Cs2TlPaBr8 (P2/m, #10) was studied in r²SCAN+rVV10, where its volume equals 43.3 Å³ per atom.

V6CoGa (Pm-3, #200) was studied in DFT (r2SCAN), where its volume equals 12.8 Å³ per atom.